First-principles data

* PdAsBr (space group P2_12_12_1): GGA-PBE volume 23 Å³/atom